Simulation summary

We ran GAM on BaCu$_{2}$P$_{4}$ (No. 70) and found that its electronic DOS in a window of about ±0.4 eV centered on the Fermi energy is 0.141 states/eV per atom.